At the r2SCAN on HSE06 geometries level, the (P_In–Si_In) defect complex in InP (indium phosphide) (charge +2, spin 1/2, about Cs symmetry, nucleus: P with 1 P at 2.25 Å and 3 In at 2.63 to 2.66 Å, 4.29 Å from the atom with the most spin) shows a local spin population from Voronoi analysis of 0.076 electrons.
According to r2SCAN on HSE06 geometries, the (Hf_Y–V_Y) defect complex in cubic Y2O3 (charge -1, spin 1/2, on the Y site with 6 O at a mean 2.28 Å and the Y site with 6 O at a mean 2.28 Å, about C1 symmetry, nucleus: Y with 6 O at 2.21 to 2.37 Å, 2.28 Å from the atom with the most spin) (remark: this charge is never the stable one) has a local spin population from Voronoi analysis of -0.011 electrons.
According to hybrid DFT (HSE06), the (Sc_Si–V_C) defect complex in 4H-SiC in P63mc (4H polytype, charge 0, spin 1/2, on the hexagonal site of C and the quasi-cubic site of Si, about Cs symmetry, nucleus: Si with 3 C at 1.85 to 1.90 Å, 3.23 Å from the atom with the most spin, mean of 2 alike) has a local spin population from Voronoi analysis of 0.078 electrons, a site-projected net spin of s character (PAW sphere) of 0.004 electrons, a N_p↑ − N_p↓ in the atom's PAW sphere of 0.021 electrons and a N_d↑ − N_d↓ in the atom's PAW sphere of 0.005 electrons.
According to hybrid DFT (HSE06), Os on Ga's site in β-Ga2O3 in C2/m (charge +1, spin 1, on the Ga site with 6 O at a mean 2.00 Å, about Cs symmetry, nucleus: Os with 6 O at 1.96 to 2.06 Å, part of the defect and with the most spin) has a local spin population from Voronoi analysis of 1.503 electrons, a site-projected net spin of s character (PAW sphere) of 0.076 electrons, a N_p↑ − N_p↓ in the atom's PAW sphere of 0.011 electrons, a N_d↑ − N_d↓ in the atom's PAW sphere of 1.510 electrons and a f-projected spin magnetization within the atom's PAW sphere of -0.010 electrons.
At the hybrid DFT (HSE06) level, Ga on Si's site next to a vacancy of Si in zinc-blende SiGe in F-43m (an ordered alloy, charge 0, spin 1/2, about C1 symmetry, nucleus: Si with 4 Ge at 2.39 to 2.42 Å, 6.0 Å from the atom with the most spin) shows a local spin population from Voronoi analysis of 0.026 electrons, a site-projected net spin of s character (PAW sphere) of 0.002 electrons and a N_p↑ − N_p↓ in the atom's PAW sphere of 0.011 electrons.
At the r2SCAN on HSE06 geometries level, the (Ti_Hf–Y_Hf) defect complex in HfZrO4 (hafnium zirconium oxide) in Pc (polar orthorhombic phase, Hf and Zr in alternate (001) planes, charge 0, spin 1/2, about C1 symmetry, nucleus: Y with 7 O at 2.14 to 2.55 Å, part of the defect, 4.67 Å from the atom with the most spin) (remark: a lower, rearranged state exists) shows a local spin population from Voronoi analysis of 0.002 electrons.
According to hybrid DFT (HSE06), the (Ti_Hf–F_i) defect complex in monoclinic HfO2 (charge -2, spin 1/2, about C1 symmetry, nucleus: Ti with 7 O at 1.97 to 2.39 Å, part of the defect and with the most spin) has a local spin population from Voronoi analysis of 0.904 electrons, a site-projected net spin of s character (PAW sphere) of 0.006 electrons, a N_p↑ − N_p↓ in the atom's PAW sphere of 0.007 electrons and a N_d↑ − N_d↓ in the atom's PAW sphere of 0.864 electrons.
At the r2SCAN on HSE06 geometries level, Tc_Si in α-quartz SiO2 in P3221 (charge +1, spin 1, about C2 symmetry, nucleus: Si with 4 O at 1.59 to 1.66 Å, 3.23 Å from the atom with the most spin, mean of 2 alike) shows a local spin population from Voronoi analysis of 0.008 electrons.
At the DD-PBE0 on HSE06 geometries level, Rh_Zr in monoclinic ZrO2 (charge +1, spin 1, about C1 symmetry, nucleus: Rh with 6 O at 1.82 to 2.14 Å, part of the defect and with the most spin) shows a local spin population from Voronoi analysis of 1.120 electrons.
According to hybrid DFT (HSE06), Mn_Si in Si2N2O in Cmc21 (charge +1, spin 1, about C1 symmetry, nucleus: Si with 1 O at 1.61 Å and 3 N at 1.71 to 1.76 Å, 3.0 Å from the atom with the most spin, mean of 2 alike) has a local spin population from Voronoi analysis of 0.007 electrons, a site-projected net spin of s character (PAW sphere) of 0.002 electrons, a N_p↑ − N_p↓ in the atom's PAW sphere of 0.004 electrons and a N_d↑ − N_d↓ in the atom's PAW sphere of 0.002 electrons.
At the PBEsol on HSE06 geometries level, a vanadium interstitial in Ge (at the measured lattice, charge +2, spin 3/2, about Td symmetry, nucleus: Ge with 4 Ge at 2.44 to 2.45 Å, 6.19 Å from the atom with the most spin, mean of 12 alike) shows a local spin population from Voronoi analysis of 0.004 electrons.
According to hybrid DFT (HSE06), the (C_Al–Zr_Al) defect complex in alpha-Al2O3 in R-3c (charge +1, spin 1/2, about C3 symmetry, nucleus: Al with 6 O at 1.77 to 2.21 Å, 3.0 Å from the atom with the most spin, mean of 3 alike) (remark: this charge is never the stable one) has a local spin population from Voronoi analysis of 0.003 electrons, a site-projected net spin of s character (PAW sphere) of 0.001 electrons and a N_p↑ − N_p↓ in the atom's PAW sphere of 0.001 electrons.
At the DD-PBE0 on HSE06 geometries level, the (Ge_Si–Cu_i) defect complex in Si (charge 0, spin 1/2, about C2v symmetry, nucleus: Si with 4 Si at 2.35 to 2.36 Å, 4.8 Å from the atom with the most spin, mean of 2 alike) (remark: probably depends on the cell's size) shows a local spin population from Voronoi analysis of 0.023 electrons.
According to r2SCAN on HSE06 geometries, Ag_C in cubic diamond (C) (charge +2, spin 1/2, about C3v symmetry, nucleus: C with 3 C at 1.49 Å and 1 Ag at 1.89 Å, with the most spin) has a local spin population from Voronoi analysis of 0.468 electrons.
According to hybrid DFT (HSE06), Zr on Al's site next to interstitial H in wurtzite AlN in P63mc (charge +1, spin 1/2, about Cs symmetry, nucleus: Al with 4 N at 1.88 to 1.90 Å, 3.63 Å from the atom with the most spin) (remark: this charge is never the stable one) has a local spin population from Voronoi analysis of 0.004 electrons, a site-projected net spin of s character (PAW sphere) of 0.001 electrons, a N_p↑ − N_p↓ in the atom's PAW sphere of 0.001 electrons and a N_d↑ − N_d↓ in the atom's PAW sphere of 0.001 electrons.
According to DD-PBE0 on HSE06 geometries, the (Al_Si–P_Si) defect complex in zircon-type HfSiO4 (charge +1, spin 1/2, about Cs symmetry, nucleus: Si with 4 O at 1.63 Å, 3.31 Å from the atom with the most spin) has a local spin population from Voronoi analysis of -0.001 electrons.
According to DD-PBE0 on HSE06 geometries, the (Y_Zr–V_O) defect complex in zircon-type ZrSiO4 (charge 0, spin 1/2, about Cs symmetry, nucleus: Y with 7 O at 2.17 to 2.37 Å, part of the defect, 3.7 Å from the atom with the most spin) (remark: this charge is never the stable one) has a local spin population from Voronoi analysis of 0.062 electrons.
At the hybrid DFT (HSE06) level, the (Cd_Ga–Mn_Ga) defect complex in GaN (gallium nitride) (charge -1, spin 2, about Cs symmetry, nucleus: Mn with 4 N at 1.87 to 2.01 Å, part of the defect and with the most spin) shows a local spin population from Voronoi analysis of 3.821 electrons, a site-projected net spin of s character (PAW sphere) of 0.025 electrons, a N_p↑ − N_p↓ in the atom's PAW sphere of 0.056 electrons and a N_d↑ − N_d↓ in the atom's PAW sphere of 3.647 electrons.
According to DD-PBE0 on HSE06 geometries, the (Hf_Si–O_N) defect complex in beta-Si3N4 (charge 0, spin 1/2, on the N site with 3 Si at a mean 1.73 Å, about Cs symmetry, nucleus: Si with 4 N at 1.68 to 1.76 Å, 2.95 Å from the atom with the most spin, mean of 2 alike) (remark: this charge is never the stable one) has a local spin population from Voronoi analysis of 0.072 electrons.
At the hybrid DFT (HSE06) level, Sc_La in A-type La2O3 (charge +1, spin 1/2, about Cs symmetry, nucleus: Sc with 4 O at 1.99 to 2.02 Å, part of the defect, 3.15 Å from the atom with the most spin) shows a local spin population from Voronoi analysis of -0.008 electrons, a site-projected net spin of s character (PAW sphere) of -0.001 electrons, a N_p↑ − N_p↓ in the atom's PAW sphere of -0.001 electrons and a N_d↑ − N_d↓ in the atom's PAW sphere of -0.007 electrons.
At the r2SCAN on HSE06 geometries level, the (Nb_Sn–V_Sn) defect complex in tetragonal rutile SnO2 (charge -2, spin 1/2, about C1 symmetry, nucleus: Sn with 6 O at 2.02 to 2.07 Å, 2.06 Å from the atom with the most spin) shows a local spin population from Voronoi analysis of -0.007 electrons.
According to DD-PBE0 on HSE06 geometries, the (Sc_Mg–V_Mg) defect complex in MgO (magnesium oxide) (charge +1, spin 1, about C2v symmetry, nucleus: Sc with 6 O at 2.04 to 2.18 Å, part of the defect, 4.6 Å from the atom with the most spin) (remark: HSE06, which gave the structure, may spread the hole too far) has a local spin population from Voronoi analysis of 0.000 electrons.
According to DD-PBE0 on HSE06 geometries, the (C_As–Ga_As) defect complex in GaAs (gallium arsenide) (charge 0, spin 1/2, about Cs symmetry, nucleus: Ga with 1 Ga at 2.38 Å and 3 As at 2.45 to 2.47 Å, 2.38 Å from the atom with the most spin) (remark: probably depends on the cell's size) has a local spin population from Voronoi analysis of 0.001 electrons.
At the DD-PBE0 on HSE06 geometries level, W on Ga's site in InGaZnO4 in P2/m (Ga and Zn ordered in rows, charge +1, spin 1, about Cs symmetry, nucleus: Zn with 4 O at 1.95 to 2.03 Å, 3.24 Å from the atom with the most spin, mean of 2 alike) shows a local spin population from Voronoi analysis of 0.005 electrons.